DLPNO-CCSD(T)/CBS//B3LYP-D4 plus ωB97M-V/SMD solvation predicts that the aqueous oxidation of the Si-Si bond of SiH2F-SiH3 (a cluster model of silicon) by ClO⁻ (3 further explicit waters, etchant at 1 mol/L, an alternative to the lowest path found, multistep oxidation) (remark: this method missed its lab check; only the oxidant's O transfer was searched, and its Cl transfer may be much faster) has a largest free energy barrier at 25 °C measured from the reactants or any preceding minimum of 50.3 kJ mol⁻¹.
TASK on r²SCAN geometries predicts that heavily phosphorus-doped ZnTe (F-43m, 1.1×10²¹ dopant atoms/cm³ on 6.25% of the tellurium sites) (periodic impurity array (q = 0), undoped r2SCAN+rVV10 latt. params., w/o SOC) (remark: not checked against measurements) has an energy of the L valley above the CBM (undoped) of 0.263 eV and a conduction valley shift (E_L − E_c)_doped − (E_L − E_c)_undoped of 0.024 eV.
r²SCAN+rVV10 gives perovskite BaTiO3 with 1 La for Ba and 1 Li for Ba in 8 formula units (lowest arrangement found, stress-free, space group P4mm) (remark: not checked against measurements) a relative contribution of O orbitals to the VB edge of 0.99 and a fractional contribution of titanium to the conduction band edge of 0.97.
r²SCAN ΔSCF on r²SCAN+rVV10 geometries predicts that an N atom (in H3NSi3; bonded to 3 Si, and to Pt of the surface) of reacted trisilylamine (split into H3NSi3 (on Pt) and 6 × H (on Pt)) on clean (111) surface of platinum (θ = 0.94 nm⁻²) (remark: not checked against measurements; other products may be lower) has a work-function-corrected N 1s binding energy shift vs. N with 3 bonded Si neighbours in SiH3(NSi2H6) vapour (Φ of the adsorbate-free surface added) of -1.08 eV, a N 1s binding-energy shift excluding final-state relaxation, with the pre-adsorption surface work function added (reference: N bonded to 3 Si in gas-phase SiH3(NSi2H6)) of 2.28 eV and a final-state (FS) term of the N 1s CLS (ref. N bound to 3 Si in SiH3(NSi2H6) gas, adsorbate-free surface WF added) of -3.36 eV.
LAK on r²SCAN+rVV10 geometries gives γ-InSe (R3m) doped with As on 3.12% of the Se sites (5.3×10²⁰ cm⁻³) (3D bulk layered phase, charge-neutral ordered dopants, site bonded to 3 In, lower half of its layer along z, undoped r2SCAN+rVV10 cell, 3m dopant site, no spin-orbit) (remark: the same calculation in HSE06 missed its lab check; another form is close in energy, and other methods may prefer it; the mass is rough, as the band is strongly mixed) an optical effective mass of holes m*_opt of 0.577 m_0 and a plasma energy E_p without background dielectric screening of 1.13 eV.
r²SCAN on HSE06 geometries gives F on O's site next to Y on Hf's site in HfZrO4 in Pc (polar orthorhombic phase, Hf and Zr in alternate (001) planes, charge -1, spin 1/2, on the O site with 1 Hf and 2 Zr at a mean 2.11 Å, about C1 symmetry, nucleus: Hf with 7 O at 2.06 to 2.23 Å, 3.39 Å from the atom with the most spin) (remark: hardly checked against measurements for such a metal; this charge is never the stable one; the isotropic part lacks core polarization) an isotropic hyperfine coupling constant of ¹⁷⁷Hf of 24.4 MHz and an axial part (A∥ − A_iso)/2 of the ¹⁷⁷Hf hyperfine tensor of -0.83 MHz.
DD-RSH-CAM predicts that B on Zn's site in MgZn3Se4 in P-43m (an ordered alloy) (remark: this method missed its lab check) has a trap level E_t − E_v (+/−) of 3.20 eV and a trap depth E_c − E_t (+/−) of 0.17 eV.
DFT (r2SCAN) gives a Zn atom (neighbours O at 1.87 and 1.99 Å; nearest metal Zn at 2.98 Å; 3.3 Å from the defect) with the most spin in its sphere at an O vacancy holding one H (charge 0; as H on metal; the missing O was bonded to 2 Ga and 1 Zn; nearest metals Ga at 1.7 Å, Zn at 2.0 Å, Ga at 2.9 Å, Zn at 3.0 Å and Zn at 3.3 Å) in amorphous GaZnO_x (Ga/Zn = 1/5) (remark: a learned potential made the glass; it may ionize in a larger cell; this form is never the stable one in HSE06) a s-like net spin within the atom's PAW radius of 0.138 electrons, a p-orbital spin population in the atom's PAW sphere of 0.061 electrons and a spin-up minus spin-down d occupation in the atom's PAW sphere of -0.004 electrons.
DFT (r2SCAN) gives substitutional Sb on the B site (Sb_B) in zincblende BAs (total spin moment of 0 μB in the +2 charge state and 1 μB in the +1 charge state) (remark: such barriers missed their lab check, and real ones can be far lower) a Marcus barrier for conduction-band electron capture by the +2 charge state of 1.43 eV, a classical hole trapping barrier from configuration-coordinate potential energy curves, defect charge +1 before capture of 0.86 eV and a Marcus barrier for valence-band hole capture by the +1 charge state of 1.04 eV.
ωB97M-V/SMD//B3LYP-D4 predicts that oxidation of the Si-H bond of Si(SiH3)F2-H by H2O2 in F⁻-containing aqueous solution, Si(SiH3)F2-H modelling Si (3 extra explicit H2O, preassociated etchant at 1 mol/L, multistep oxidation) (remark: this method missed its lab check; the change with temperature is unreliable) has an overall free-energy barrier ΔG‡ (80 °C, largest climb from the reactants or any earlier minimum, even an off-pathway one) of 84.9 kJ mol⁻¹ and a log10 of the pseudo-first-order Eyring rate constant per bond in s⁻¹ at 80 °C and 1 mol/L preassociated etchant of 0.3.
DFT (PBEsol) predicts that Zr at the coincidence interface of Ru(0001) with Ti-terminated TiN(111) (one solute atom per 1.01 nm², matched at 16:13 surface cells, rotated by 13.9°, TiN strained by 0.3% and 0.3%) (remark: the same calculation in r2SCAN missed its lab check; an idealized interface, with no sites tried inside the TiN; the conductor would break within itself first) has a Δ(2γ_int) per solute atom in the Rice-Wang model, solute on the TiN fracture surface (negative = embrittling) of 1.49 eV.
DFT (r2SCAN) gives the Si-H pair (Si_Hf–H_i) in hafnon (HfSiO4) (q = -1) (remark: such values missed their lab check) an initial-state shift in O 1s core-electron binding energy (ΔCEBE) from its perfect-crystal value, for a single atom 2.5 Å from the defect center of -1.02 eV and an initial-state shift in O 1s core-electron binding energy (ΔCEBE) from its perfect-crystal value, for a single atom 2.6 Å from the defect center of -1.35 eV.
RPBE//r²SCAN+rVV10 gives the reaction O(surface) + Br2(g) → 2 Br(surface) + 1/2 O2(g) on initially bare bixbyite-type Y2O3(111) after O → 2 Br exchange at 0.5 O sites per nm² (in-plane supercell area: 1.94 nm2) (remark: not checked against measurements) a mean reaction energy between zero coverage and this coverage of -1.58 eV.
DFT (PBEsol) predicts that the (112)[1-10] symmetric tilt grain boundary in θ-CuAl2 doped with interstitial fluorine (solute coverage 1.21 atoms/nm²) (remark: not checked against measurements; may include another fault beside the boundary; a lower structure may exist) has a most-stable-site segregation energy, bulk CuAl2 same-site reference, negative when bound of -0.27 eV.
hybrid DFT (HSE06) gives the Al-Ti pair (Al_Mg–Ti_Mg) in B1 MgO (charge +1, spin 1, about C2v symmetry, nucleus: Mg with 6 O at 2.09 to 2.30 Å, 2.98 Å from the atom with the most spin, mean of 2 alike) (remark: the isotropic part lacks core polarization) a magnesium-25 hyperfine interaction along the principal axis of weakest coupling of -0.08 MHz, an intermediate-magnitude principal value of the ²⁵Mg hyperfine tensor of 0.54 MHz and a ²⁵Mg HFC principal component A_ii (largest in magnitude) of 0.55 MHz.
PBEsol ΔSCF on r²SCAN+rVV10 geometries predicts that a surface O atom (bonded to H and Ta, and to Al of the adsorbate; 2.3 Å below the adsorbate-free surface's top heavy atom) beside the adsorbed product of the step O-H* + O-AlEt2* → (O)2AlEt* + C2H6 (earlier: AlEt3 monomer binds at O-H and loses Et as C2H6) on amorphous Ta2O5 bearing 4.7 OH groups per square nanometer (θ = 0.79 nm⁻²) (remark: its lab check passed, but had no case like this; one small patch, and a learned potential made the glass; the surface is metastable, as it has a lower form; the product may have lower forms) has an O 1s BE (vs. E_vac of the adsorbate-free surface, one-point calibration to experiment) of 537.03 eV and an oxygen 1s core-electron binding energy shift (ΔCEBE) from the same level in the substrate of 1.69 eV.